DFT results

La on Hf's site in HfSiO4 (space group I41/amd) (charge +1, spin 1, about C1 symmetry, nucleus: Si with 4 O at 1.60 to 1.65 Å, 1.65 Å from the atom with the most spin, mean of 2 alike) was studied in DD-PBE0 on HSE06 geometries (remark: the defect's images may have set the spin's place), where its net spin on the atom (in its Voronoi cell) equals -0.008 electrons. Within ωB97M-V//ωB97X-D3(BJ), the precursor complex in the gas-phase ligand metathesis of InH2(CH3) with BH3 giving InH3 and BH2CH3 (total electron spin 0) (remark: not checked against measurements) is found to have an enthalpy at 298 K relative to the separated reactants of -134.9 kJ/mol. Within r²SCAN+rVV10//rev-vdW-DF2, the reaction Rh(EtCp)* → Rh(cyclo[C(CHCH3)CHCHCHCH])* + H* on Rh(100) (remark: this method puts whole depositions too far uphill; an adsorbate's ring lies on the surface, and has nearly left its metal) is found to have a reaction energy (each species adsorbed separately) of -0.80 eV. A Cl atom (in Cl3Ge; bonded to Ge) of reacted GeCl4 (split into Cl3Ge (on Hf and O) and Cl (on Hf)) on OH-terminated m-HfO2(-111) (terminal OH: 2.3 nm⁻², bridging OH: 2.3 nm⁻²) (at a coverage of 0.76/nm²) was studied in HSE06 ΔSCF on r²SCAN+rVV10 geometries (remark: its lab check passed, but had no case like this; other products may be lower), where its core-level Cl 2p3/2 binding energy (from the vacuum level of the adsorbate-free surface, calibrated to one measured line) equals 203.67 eV.